Simulation summary

trigonal SrGeTeO6 (space group P312) was studied in HSE06, where its theoretical minimum direct band gap equals 5.32 eV and its theoretical band gap including spin-orbit coupling equals 5.14 eV. Within HSE06, triclinic CaCO3 (space group P-1) is found to have a theoretical minimum direct band gap of 7.05 eV. monoclinic MgAsS3 (space group C2/m) was studied in HSE06, where its theoretical minimum direct band gap equals 3.21 eV and its theoretical band gap including spin-orbit coupling equals 3.17 eV. Within HSE06, monoclinic Sr2Y2O5 (space group C2/m) is found to have a theoretical minimum direct band gap of 4.87 eV.